r²SCAN gives La2Pd3Sn5 [Ibam] a V$_{zz}$ at the La nucleus of -2.72 ×10²¹ V/m², a η$_{Q}$(La) of 0.37, a La NQCC (absolute value) of 13.5 MHz and a highest nuclear quadrupole resonance frequency of lanthanum of 2.86 MHz.
r²SCAN predicts that Mg$_{5}$P$_{8}$ [C2/m] has a conduction-band density-of-states effective mass of 0.48 m₀, an effective density of states for electrons at T = 300 K of 8.3e+18 cm^-3, an energy separation between the two lowest conduction bands of 0.58 eV, a hole effective mass m$_{h}$* of 0.58 m₀, a valence-band density-of-states effective mass of 1.2 m₀ and an effective density of states in the valence band at 300 K of 3.3e+19 cm^-3.
r²SCAN gives Sn$_{2}$PtLa$_{8}$ [C2/m] a bare Drude plasma energy of 2.15 eV, a minimum unscreened ħω_p over polarizations of 1.82 eV, a lowest plasmon energy ħω_pl of 11.42 eV, a quasi-static Q$_{LSPR}$ (−ε$_{1}$/ε$_{2}$) at 633 nm of 0.23, a solar absorptance α$_{s}$ (opaque) of 40 % and a visible light transmission (VLT) through a 10 nm film of 26 %.
r²SCAN gives Ca3NiP2 [Pnma] a number of electrons in occupied 3d states per Ni atom of 9.1, a band center ε_3d − E$_{F}$ of occupied Ni states of -1.70 eV, a number of electrons in occupied 3p states per P atom of 4.8 and a band center ε_3p − E$_{F}$ of occupied P states of -3.06 eV.
r²SCAN gives AuFe$_{2}$La$_{6}$ [Immm] a total DOS at the Fermi energy calculated with SOC of 0.84 per eV per atom.
r2SCAN+rVV10 predicts that HoSCl [Pmmn] has a valence-band density-of-states effective mass of 2.0 m₀, an effective density of states in the valence band at 300 K of 6.9e+19 cm^-3 and a splitting of the top two valence bands of 0.02 eV.
r²SCAN predicts that Sn$_{2}$Pt$_{3}$Rh [Pmc2$_{1}$] has a bare Drude plasma energy of 3.55 eV, a minimum unscreened ħω_p over polarizations of 2.76 eV, a quasi-static Q$_{LSPR}$ (−ε$_{1}$/ε$_{2}$) at 633 nm of 0.11, a solar absorptance α$_{s}$ (opaque) of 41 %, a visible light transmission (VLT) through a 10 nm film of 23 % and a hyperbolic bandwidth of 0.00 eV.
r2SCAN+U gives Ti$_{4}$La$_{3}$SrO$_{12}$ [P1] a single-crystal elastic constant C45 of -0.1 GPa, a single-crystal elastic constant C46 of 0.5 GPa and a single-crystal elastic constant C56 of 0.0 GPa.
r2SCAN+rVV10 gives V$_{2}$TaS$_{6}$ [P$\bar{1}$] a cell volume per atom of 19 A^3/atom.
r²SCAN predicts that FeZrAs [Pnma] has a worst-axis ρ$_{0λ}$ of 38.2 ×10⁻¹⁶ Ω m².
r2SCAN+rVV10 gives YPm$_{2}$Li$_{3}$Te$_{6}$ [C2/m] a cell volume per atom of 29 A^3/atom.
r2SCAN+rVV10 gives GaCs$_{3}$As$_{2}$ [P2$_{1}$/c] a ⟨q$_{Bader}$⟩(Cs) of 0.71 e, a ⟨q$_{Bader}$⟩(Ga) of 0.45 e and a ⟨q$_{Bader}$⟩(As) of -1.28 e.
r2SCAN+SOC predicts that Zr$_{6}$Ag$_{7}$F$_{31}$ [R$\bar{3}$] has a r2SCAN+SOC band gap of 3.18 eV.
r²SCAN predicts that Hf4NbGa3 [I4/mcm] has a total DOS at the Fermi energy calculated with SOC of 0.70 per eV per atom.
r²SCAN gives Ag2GeS3 [P21/c] a distance to the convex hull of 11 meV atom⁻¹, an atomization energy per atom of 3.37 eV atom⁻¹ and a D$_{calc}$ of 4.78 g/cc. Experimentally, Ag2GeS3 (orthorhombic, Cmc21) has a density of 4.828 g/cm³ (calculated from lattice parameters, X-ray).
r2SCAN+U predicts that CaCoF4 [Cmmm] has a magnetic moment of 0.0 μ_B/atom.